r2SCAN gives Ca1 La2 N4 Np1 (Fmm2, #42) a ΔHf of -1.49 eV per atom.
r2SCAN predicts that TaNbNi (Fddd) has a ΔHf of -0.19 eV per atom.
r2SCAN predicts that Nb1 O6 Pb1 V1 (P3, #143) has a ΔHf of -2.43 eV per atom.
r2SCAN gives As2 Hf1 Mn1 (P-6m2, #187) a ΔHf of -0.74 eV per atom.